DFT results

Q: What does rev-vdW-DF2 give for Ir(acac)2* + O* → Ir(CH₃C(O)CC(CH₃)O)(acac)* + OH* on Ir(211) (acac: acetylacetonate) (remark: the barrier may be too low, as DFT didn't follow the whole path; the barrier may be far too high, as the path may not begin at the reactant's lowest pose)?
A: The dTS(C-H), breaking bond is 1.54 angstrom, the dTS(H-O), forming bond is 1.09 angstrom, the transition-state imaginary-mode wavenumber with immobile slab atoms, sign dropped is 507 cm⁻¹, the net charge on the adsorbate at the saddle point (Bader partitioning) is -0.40 e and the ZPVE correction to the forward barrier height is -0.04 eV.

Task: estimate the rev-vdW-DF2 result for the H-transfer step from adsorbed CHOH to the Ru(0001) surface, CHOH* → COH* + H* (remark: the saddle is mainly another motion than the bond's breaking).
Answer: dTS(C-H), breaking bond 1.14 angstrom, transition-state imaginary-mode wavenumber with immobile slab atoms, sign dropped 268 cm⁻¹, net charge on the adsorbate at the saddle point (Bader partitioning) -0.40 e and ZPVE correction to the forward barrier height -0.06 eV